Calculated properties

thermal ALD of CoSi on Co/Si-terminated CoSi(100) from CoCp2, then SiH3N(CH3)2 (doses: 10 Pa for 2 s then 100 Pa for 10 s, with 5 s purges) was studied in a mean-field microkinetic model on r²SCAN+rVV10//rev-vdW-DF2 (worse than guessing on published processes) (remark: this model missed its lab check; growth from the precursor alone may be false; the model has no sink for the precursor's carbon, so any that stays limits growth; the slab's lower magnetic state isn't used; no growth of CoSi, with solid C favoured; that may be false, as this functional puts deposition too far uphill), where its net Co growth per cycle (200 °C) equals 0.00 atoms/nm², its net Si growth per cycle (200 °C) equals 0.00 atoms/nm², its net Co growth per cycle (400 °C) equals 0.00 atoms/nm² and its net Si growth per cycle (400 °C) equals 0.00 atoms/nm².
an unsupported (112) nanosheet comprising 8 cationic layers of t-Hf₀.₅Zr₀.₅O₂ (P42/nmc) (indices defined for lattice constants 3.6, 3.6, 5.2 Å, hafnium and zirconium occupying alternate planes, double-sided adsorption with 3 HCl per side in a 37 Å² cell) was studied in r²SCAN+rVV10 (remark: not checked against measurements; it may have no barrier to the lower form; sensitive to the arrangement of H; only metastable), where its effective coordination number in cation layer 7 (counted from the face with the higher vacuum level) equals 6.3 and its effective coordination number in cation layer 8 (counted from the face with the higher vacuum level) equals 6.4.
Σ3 (111)[11̄0] symmetric tilt grain boundary of CsCl-structured NiAl with substitutional Ru on Ni sites (solute coverage of 1.76 nm⁻²) was studied in LAK + Landauer transport (remark: the same calculation in r2SCAN missed its lab check on pure metals' clean boundaries; may not be converged), where its specific resistance added to the clean boundary's equals 0.117 fΩ m², its specific resistance equals 0.835 fΩ m², its mean electron reflection probability equals 47.4 % and its Landauer conductance per area equals 0.5677 ×10¹⁵ S/m².
An ordered monolayer of the carboxylic acid C5H10O2 (R-COOH → RCOO* + ½ H2, R = butyl) on clean copper (110) surface (5.58 molecules/nm², 1 per cell) was studied in r²SCAN+rVV10 on rev-vdW-DF2 geometries (remark: this kind of calculation missed its lab check; such changes were mostly too negative; a thicker slab binds a little more weakly), where its change in work function on coating equals -0.11 eV.
Within r²SCAN on HSE06 geometries, Mg on In's site next to Zn on In's site in bixbyite In2O3 [Ia-3] (charge -1, spin 1/2, on the In site with 6 O at a mean 2.18 Å and the In site with 6 O at a mean 2.19 Å, about C1 symmetry, nucleus: In with 6 O at 2.14 to 2.26 Å, 2.26 Å from the atom with the most spin) (remark: this charge is never the stable one) is found to have a quadrupole coupling eQVzz/h of ¹¹⁵In of 153 MHz and a net spin on the atom (in its Voronoi cell) of -0.006 electrons.
Within PBEsol on HSE06 geometries, an O vacancy with added 2 H (charge +2; 1.3 Å into the amorphous In3GaZn2O8 from the interface; nearest its centre are In at 0.5 Å, O at 1.8 Å and O at 1.9 Å) in a stack of a-HfO₂/a-In₃GaZn₂O₈ stack (remark: atoms' shifts narrowly missed their lab check; one small model of the interface) is found to have an initial-state O 1s binding-energy shift caused by the defect (one atom 3.4 Å from the defect's centre) of 0.44 eV, an initial-state O 1s binding-energy shift caused by the defect (one atom 3.5 Å from the defect's centre) of 0.36 eV, an initial-state O 1s binding-energy shift caused by the defect (one atom 3.7 Å from the defect's centre) of 1.12 eV, an initial-state In 3d binding-energy shift caused by the defect (one atom 3.8 Å from the defect's centre) of 0.51 eV, an initial-state Ga 2p binding-energy shift caused by the defect (one atom 3.8 Å from the defect's centre) of 0.70 eV and an initial-state O 1s binding-energy shift caused by the defect (one atom 3.9 Å from the defect's centre, the lower in value of 2 sorts there) of 0.27 eV.
An O atom (of a hydroxyl; neighbours Ga at 1.93 Å (which has 5 O), Zn at 2.08 Å (5 O), Zn at 2.16 Å (5 O); H at 0.973 Å; 0.97 Å from the defect) at interstitial H (charge +1; as a hydroxyl; nearest metals Zn at 2.4 Å, Ga at 2.4 Å, Ga at 2.5 Å, Zn at 2.6 Å and Ga at 2.7 Å) in a-Ga-Zn-O (cation ratio Ga:Zn = 2:1) was studied in LAK with a full core hole on r²SCAN geometries (remark: such values missed their lab check; a learned potential made the glass), where its shift of the onset of the O K-edge absorption (relative to the same atom without the defect) equals 2.23 eV and its shift of the centroid of the O K-edge absorption (relative to the same atom without the defect) equals 0.69 eV.
Within binary-encounter-Bethe (BEB) theory on G0W0 levels//ωB97X-D3(BJ), gaseous SiMe(NEt2) (name: (diethylamido)(methyl)silicon) (remark: not checked against measurements) is found to have an electron-impact ionization rate coefficient (Maxwellian electrons, kT = 2 eV) of 8.9e-16 m³/s, an electron-impact ionization rate coefficient (Maxwellian electrons, kT = 3 eV) of 5.8e-15 m³/s, an electron-impact ionization rate coefficient (Maxwellian electrons, kT = 5 eV) of 3.3e-14 m³/s and an electron-impact ionization rate coefficient (Maxwellian electrons, kT = 10 eV) of 1.6e-13 m³/s.
Within RPBE on rescaled r²SCAN geometries, the Mo_Al + H_i defect complex in Al [Fm3̄m] (108-site supercell, pair separation 3.40 Å, 2 common host neighbors, H coordinated by 4 Al) (remark: not checked against measurements) is found to have a binding energy (positive if they attract) of 0.078 eV.
Carbon at an interstitial site (Cᵢ) in InP (1×10^20 uncharged defects per cm³, each with 2 unpaired electrons) was studied in PBEsol (partly with r²SCAN force constants) + T-matrix and Boltzmann transport (remark: the same calculation in r2SCAN missed its lab check; leaves out scattering by the defect's spin or reorientation), where its lattice thermal conductivity at 300 K (free paths limited by boundaries to 20 nm) equals 3.52 W/(m K), its lattice thermal conductivity at 300 K (free paths limited by boundaries to 100 nm) equals 7.00 W/(m K) and its lattice thermal conductivity at 300 K (free paths limited by boundaries to 1000 nm) equals 11.9 W/(m K).
Within r²SCAN+rVV10, the band of the Si-N stretch of NH bonded to Hf and Si (mixed with the bend of NH bonded to Hf and Si; one mode per cell) at the reacting site after the step N-H* + HfCl4 → N-HfCl3* + HCl on amorphous Si₃N₄ slab bearing 4.3 NH₂ and 4.3 NH per square nanometer of surface (cell covering 1.2 square nanometres) (remark: one small patch, and a learned potential made the glass; the product may have lower forms) is found to have a mean length of the stretching bonds of 1.704 Å, a Cartesian force constant between the bond's two atoms (along the bond) of 20.9 eV/Å² and a share of the named motion in the band of 53 %.
CoAl [Pm3̄m] (under uniaxial tension along [110], all other stress components relaxed) was studied in DFT (r2SCAN) (remark: run without spin, though a magnetic state lies lower at the highest stress), where its transverse strain (along [001], at 1% tensile strain) equals -0.3 %, its transverse strain (along [001], at 2.5% tensile strain) equals -0.7 %, its transverse strain (along [001], at 5% tensile strain) equals -1.3 %, its transverse strain (along [001], at 7.5% tensile strain) equals -1.7 % and its transverse strain (along [001], at 10% tensile strain) equals -2.1 %.